Calculated properties

r2SCAN+rVV10 run on (20-1) monoclinic ordered AgInTe1.5S0.5 surface (C2, #5), top layer Te, then In, from the bulk band edges finished: ionization potential (IP) = 5.30 eV